DFT results

According to r²SCAN, Nb(Al) in YAG (Al5Y3O12) (on the 16a site with 6 O neighbours at a mean 1.92 Å) has a distance from the Nb atom to its nearest neighbour, O (charge +1) of 2.00 Å, a displacement of the Nb atom from the lattice site (charge +1) of 0.00 Å, a distance from the Nb atom to its nearest neighbour, O (charge 0) of 2.10 Å, a displacement of the Nb atom from the lattice site (charge 0) of 0.00 Å, a distance from the Nb atom to its nearest neighbour, O (charge -1) of 2.16 Å and a displacement of the Nb atom from the lattice site (charge -1) of 0.15 Å.

According to r2SCAN+rVV10, the band of the O-H stretch of OH bonded to Al and In (one mode per cell) at the reacting site after the step O-H* + AlMe3 → O-AlMe2* + CH4 on amorphous InGaZnO4 with 6.9 OH per nm² (1.2 nm² cell) (remark: such values missed their lab check in r2SCAN+rVV10; one small patch, and a learned potential made the glass; the product may have lower forms) has a harmonic wavenumber of 3839 cm-1, an anharmonic wavenumber (Morse estimate) of 3653 cm-1 and a harmonic wavenumber with D in place of H of 2796 cm-1.

At the r2SCAN+rVV10 level, H2O2 adsorbed on GaN(0001), with NH2 on three in four of the top Ga atoms and NH3 on the rest (coverage 0.95 per nm², intact) (remark: the slab has an unscreened polarization field) shows a shortest hydrogen bond (O-H···N, from the adsorbate's H to the acceptor) of 1.70 Å, a largest change in O-H bond length on adsorption of 0.047 Å and a largest change in O-O bond length on adsorption of 0.004 Å.

According to r²SCAN, the Be(Ga)-S(As) associate in CuAu-I ordered In0.5Ga0.5As (In and Ga in alternate (001) planes (the real alloy is mostly random), charge 0) has a Bader charge of Ga (mean over 2 atoms 4.3 Å from the defect's centre) of 0.68 e and a Bader charge of As (mean over 2 atoms 5.4 Å from the defect's centre) of -0.69 e.